Calculated properties

Formula  Space group  System  Theory  Calculated absorber energy bandgap (Eg) in the photodiode [eV]
PbFCl-type LaSeF  P4/nmm  wavelength: 193, thickness: 2000, diameter: 50, bias: 3, gap: HSE06, bands: semilocal  HSE06, with r2SCAN's spin-orbit correction  1.85
orthorhombic calcium gallium sulfide  Cccm, no. 66  -  HSE06, with r2SCAN's spin-orbit correction  3.75
YAlO3  Pnma  -  HSE06, with r2SCAN's spin-orbit correction  7.42
orthorhombic KGe2N3  Cmc2_1, no. 36  -  HSE06, with r2SCAN's spin-orbit correction  3.29